r²SCAN predicts that vacancy-assisted Sc migration in Re (space group P63/mmc, hexagonal) (substitutional on the Re site, paired with V_Re) has a Bader charge on Sc at the saddle point of 1.48 e, a μ(Sc) at the transition state of 0 Bohr magnetons, a transition-state relaxation volume of 1.7 Å³ and a shortest Sc-Re interatomic distance at the saddle point of 2.71 Å.